Simulation summary

| formula | symmetry | system | theory | result |
|---|---|---|---|---|
| θ-Al2O3 | - | (110) face, 8.6 Å thin film | PBE | mean nearest-neighbour distance 1.771 Å; separation of the film's two opposite outermost atomic planes 7.898 Å; shortest nearest-neighbor distance 1.730 Å |
| θ-Al2Cu | I4/mcm | (101) surface, 3.8 Å film | r2SCAN | mean nearest-neighbour distance 2.455 Å; separation of the film's two opposite outermost atomic planes 2.278 Å; shortest nearest-neighbor distance 2.435 Å |
| BiNbLi2O6 | No. 148 | (11-20) face, 10.5 Å thin film | PBE | mean nearest-neighbour distance 1.957 Å; separation of the film's two opposite outermost atomic planes 9.791 Å; shortest nearest-neighbor distance 1.775 Å |
| zinc-blende GaP | No. 216 | (110) face, 9.7 Å thin film | PBE | mean nearest-neighbour distance 2.362 Å; separation of the film's two opposite outermost atomic planes 8.193 Å; shortest nearest-neighbor distance 2.341 Å |
| NbScSi4 | No. 38 | (010) face, 3.6 Å thin film | PBE | mean nearest-neighbour distance 2.471 Å; separation of the film's two opposite outermost atomic planes 3.008 Å; shortest nearest-neighbor distance 2.364 Å |
| FeCo | No. 74 | (001) face, 15.9 Å thin film | PBEsol | mean nearest-neighbour distance 2.397 Å; separation of the film's two opposite outermost atomic planes 13.95 Å; shortest nearest-neighbor distance 2.340 Å |
| PtIrSi2 | No. 26 | (010) face, 6.0 Å thin film | PBEsol | mean nearest-neighbour distance 2.322 Å; separation of the film's two opposite outermost atomic planes 5.994 Å; shortest nearest-neighbor distance 2.301 Å |
| NiPtCoFe | No. 99 | (110) face, 5.5 Å thin film | LDA | mean nearest-neighbour distance 2.410 Å; separation of the film's two opposite outermost atomic planes 3.784 Å; shortest nearest-neighbor distance 2.317 Å |
| C49 ZrSi2 | - | (001) face, 9.2 Å thin film | PBE | mean nearest-neighbour distance 2.540 Å; separation of the film's two opposite outermost atomic planes 7.608 Å; shortest nearest-neighbor distance 2.371 Å |
| MoVN2 | No. 164 | (10-10) face, 7.2 Å thin film | r2SCAN | mean nearest-neighbour distance 2.024 Å; separation of the film's two opposite outermost atomic planes 6.106 Å; shortest nearest-neighbor distance 1.960 Å |
| PdSe | No. 194 | (11-20) face, 3.9 Å thin film | PBE | mean nearest-neighbour distance 2.508 Å; separation of the film's two opposite outermost atomic planes 2.360 Å; shortest nearest-neighbor distance 2.508 Å |
| Sn2PdAu | No. 164 | (11-20) face, 6.3 Å thin film | PBE | mean nearest-neighbour distance 2.726 Å; separation of the film's two opposite outermost atomic planes 4.114 Å; shortest nearest-neighbor distance 2.669 Å |
| Ag | - | (001) film, about 10 Å thick, with Fe for the outermost Ag | PBEsol | mean nearest-neighbour distance 2.719 Å; thickness excluding van der Waals radii 7.574 Å; distance from a substituted site to the nearest host atom in the film 2.682 Å |
| HfZrN2 | I41/amd | (001) surface, 4.6 Å film | PBE | mean nearest-neighbour distance 2.219 Å; separation of the film's two opposite outermost atomic planes 2.381 Å; shortest nearest-neighbor distance 2.180 Å |
| ordered W0.5Mo0.5N | No. 187 | (11-20) face, 5.7 Å thin film | PBEsol | mean nearest-neighbour distance 2.077 Å; separation of the film's two opposite outermost atomic planes 4.110 Å; shortest nearest-neighbor distance 2.039 Å |
| Bi2In2Ni3 | No. 12 | (001) face, 5.1 Å thin film | PBEsol | mean nearest-neighbour distance 2.599 Å; separation of the film's two opposite outermost atomic planes 3.567 Å; shortest nearest-neighbor distance 2.574 Å |